crystal; symmetry; method; remark; enthalpy of mixing ΔH_mix from the Pa-3 end members IrS2 and RuS2 [meV/atom]
RuIrS4; P21/c; HSE06; doubtful: it includes the strain energy of another functional's geometry; 25.82